Formula; Space group; Case; Functional; Remark; Result
bare (110) face of molybdenum; -; "reaction C4H10N* → C4H9N + H* at a full inhibitor layer of butylamine (bound by BuNH2 → C4H10N* + ½ H2; 5.9 per nm²), 1.54 nm² cell"; r2SCAN+rVV10; "this method missed its lab check on layers' densities and losses; a lower path may exist"; activation barrier 0.96 eV
Cl-atom loss on electron ionization of gaseous SiHFClI (products: SiHFI⁺ + Cl + 2 e⁻); -; -; B2GP-PLYP-D3(BJ)//ωB97X-D3(BJ); not checked against measurements; thermochemical threshold energy at 0 K 12.35 eV
AlNi; Pm-3m, cubic; bound Cl–vacancy pair, with the vacancy on the Ni site,, Cl next to 8 Al and 6 Ni; r2SCAN; rough, from a coarse k-mesh; relaxation volume 10.3 Å³
the gas-phase reaction BiMe2(NH2) → BiMe2 + NH2; -; -; ωB97M-V//PBE0-D3(BJ); not checked against measurements; "bond dissociation enthalpy at 298 K 232.6 kJ/mol; Gibbs energy of reaction at 298 K and 1 bar 189 kJ/mol; Gibbs energy of reaction at 500 K and 1 bar 159 kJ/mol; Gibbs energy of reaction at 700 K and 1 bar 130 kJ/mol"
Fe(CO)₅(ads) on clean Cu(111); -; coverage 1.14 per nm², intact; vdW-DF2; "the same calculation in r2SCAN+rVV10 missed its lab check; at best metastable, as a reacted form is lower in r2SCAN+rVV10"; adsorption energy (negative if bound) -0.36 eV
cubic O₃Y₂; -; silicon-for-yttrium substitution (SiY), charge +1, C2 symmetry, local vibrational mode: the 2nd highest of 4; r2SCAN; -; "share of the mode's kinetic energy (on the defect's Si) 0.32; share of the mode's kinetic energy (on an O 1.69 Å from the defect's Si, the higher in share of 2 such) 0.32; share of the mode's kinetic energy (on an O 1.69 Å from the defect's Si, the lower in share of 2 such) 0.29; angle of the motion from a ⟨100⟩ direction (for the defect's Si) 2 degrees"
aqueous [SnF(OH)3(H2O)2]; -; octahedral, singlet; ωB97M-V/SMD//B3LYP-D4 with no outer waters; -; "HOMO energy -10.972 eV; LUMO energy (may be a diffuse state) 0.178 eV; continuum solvation energy -180.2 kJ/mol; dipole moment 13.43 D"
Si(001)-(2×1)-Br surface; -; neutral Ge atom on Si's site, 2.36 nm² cell; ωB97M-V//r2SCAN+rVV10; r2SCAN+rVV10 missed its lab check; "segregation energy from the ninth atomic layer to the top atomic layer (negative if favourable) 0.25 eV; segregation energy from the ninth atomic layer to the second atomic layer (negative if favourable) -0.03 eV; segregation energy from the ninth atomic layer to the third atomic layer (between the dimer rows) (negative if favourable) -0.03 eV; segregation energy from the ninth atomic layer to the third atomic layer (under a dimer row) (negative if favourable) 0.02 eV; segregation energy from the ninth atomic layer to the fourth atomic layer (between the dimer rows) (negative if favourable) -0.03 eV; segregation energy from the ninth atomic layer to the fourth atomic layer (under a dimer row) (negative if favourable) 0.03 eV"
amorphous HfO2 with 6.7 OH per nm²; -; "reaction O-[C3H9Si]* + Hf(NMe2)4 → O-Hf(NMe2)3* + [C3H9Si]NMe2 (Hf(NMe2)4 = tetrakis(dimethylamido)hafnium) at a full inhibitor layer of (dimethylamino)trimethylsilane (bound by SiMe3(NMe2) + H* → SiC3H9* + C2H7N; 2.5 per nm²), less one molecule per cell,, 1.19 nm² cell, gas at 10 Pa"; transition-state theory on HSE06-D3(BJ)//r2SCAN+rVV10; "not checked against measurements; from a constrained structure, not a true saddle; one patch of a glass that a learned potential made; other bonds change too; with estimated vibrations"; log10 of the rate constant of the reaction from the adsorbed state in s⁻¹ (250 °C) -10.2
Al; Fm-3m, cubic; tantalum replacing aluminum at the intrinsic stacking fault on the (111) plane, relative to its site in the bulk; r2SCAN (VASP); "not checked against measurements; the reference site may not be converged"; "site energy (1.2 Å from the fault's middle, in hexagonal stacking) -0.114 eV; site energy (3.5 Å from the fault's middle, in cubic stacking) -0.029 eV; site energy (5.8 Å from the fault's middle, in cubic stacking) -0.009 eV; site energy (10.4 Å from the fault's middle, in cubic stacking) -0.066 eV"
NH₃(ad) + F(ad) → NH₂(ad) + HF(ad) on TiSi₂(021) (C49 phase, Si termination, a < c < b); -; -; rev-vdW-DF2; not checked against measurements; reaction energy (each species adsorbed separately) 0.46 eV
neutral Zn atom interacting with a neutral Pb atom in vacuum; -; lowest electronic state found, positive if the Pb end is positive; scalar-relativistic r2SCAN; -; dipole moment (2.4 Å apart) -1.01 D
amorphous In-Zn oxide (In:Zn = 1:3); -; "Zn atom (bonded to 4 O; 3.78 Å from the defect) at an O vacancy holding one H (charge +1; as H on metal; the missing O was bonded to 1 In and 3 Zn; nearest metals Zn at 2.0 Å, Zn at 2.0 Å, In at 2.4 Å, Zn at 2.4 Å and Zn at 3.2 Å)"; r2SCAN; "such values missed their lab check; a learned potential made the glass"; "quadrupole coupling C_Q of ⁶⁷Zn -12.5 MHz; field-gradient asymmetry η 0.50"
neutral C atom interacting with a neutral Ti atom in vacuum; -; lowest electronic state found, head-on collision, by centre-of-mass energy; scalar-relativistic Hartree-Fock; not checked against measurements; distance of closest approach (at 3000 eV) 0.1987 Å
hcp Ru; P63/mmc; vacancy of Ru, in the lowest form on its migration path; r2SCAN; the same calculation in PBEsol missed its lab check; relaxation volume -4.1 Å³
HCl adsorbed on Ni/Si-terminated NiSi(111) precovered with 2.6 Si per nm²; -; 1.16 nm² cell; rev-vdW-DF2; this method missed its lab check on clean surfaces; "adsorption energy (negative if bound) -0.25 eV; change in adsorption energy from the clean surface (positive if weaker) 0.03 eV"
w-Al₀.₇₅Sc₀.₂₅N:B with B at 8.33% of cation sites; -; (0001) film at +2% biaxial strain, one quasi-random Al32Sc12B4N48 cell, single domain; PBEsol; the same calculation in r2SCAN+rVV10 missed its lab check; piezoelectric constant d33,f of a clamped film (along its normal) 17.87 pm/V
gaseous NHBr2⁺; -; doublet, cation of: dibromoamine; ωB97X-D3(BJ); -; "N-H distance 1.021 Å; N-Br distance (center to ligand) 1.776 Å; Br-N-Br angle 125 degrees; Br-N-H angle 118 degrees"
W; Im-3m, cubic; suspended 1.01 nm diameter [100]-oriented nanowire, 16 atoms per repeat; RPBE on rescaled r2SCAN geometries; this method missed its lab check on elements' work functions; work function 4.01 eV
methylated amorphous SiO2 (a model of SiOCH), with 2.8 Si-CH3 and 1.4 OH per nm², carrying the product of C-H* + RuO4 → C-(RuO4·H)*; -; reaction RuO2(OH)(μ-O)* + H2 → (RuO2(OH)(μ-O)·H2)* (with its H-H bond parted), 1.45 nm² cell; rev-vdW-DF2//r2SCAN+rVV10; "not checked against measurements; one patch of a glass that a learned potential made; the slab may have a lower form"; reaction energy (from the separated reactants to the adsorbed products, with the surface annealed) -1.31 eV
monoclinic (P21/c) HfO2 with Zr on 50% of the cation sites; -; stress-free, one quasi-random Hf16Zr16O64 cell; HSE06 on r2SCAN+rVV10 geometries; not checked against measurements; "highest filled level relative to the polar Pca21 phase's (aligned at the anions) 0.02 eV; lowest empty level relative to the polar Pca21 phase's (aligned at the anions) -0.31 eV"
the reaction C2H5* → CH3CH* + H* on Rh(111); -; -; RPBE//rev-vdW-DF2; not checked against measurements; reaction energy (each species adsorbed separately) -0.21 eV
bare Ir(111); -; "C atom (in C2H5Zn; bonded to 3 H and C) of reacted ZnEt2 (split into C2H5Zn (on Ir) and C2H5 (on Ir)), coverage 0.98 per nm²"; PBEsol ΔSCF on r2SCAN+rVV10 geometries; "its lab check passed, but had no case like this; other products may be lower"; core-level C 1s binding energy (from the Fermi level, calibrated to one measured line) 283.73 eV
gaseous ZnMe2(OMe2); -; name: (dimethyl ether)dimethylzinc; ωB97M-V//ωB97X-D3(BJ); -; "C 2p share of the orbital emptied by vertical ionization 86 %; C 2s share of the orbital emptied by vertical ionization 7 %; share of the orbital emptied by vertical ionization that lies outside the free atoms' occupied shells 5 %; root-mean-square radius of the orbital emptied by vertical ionization 2.0 Å"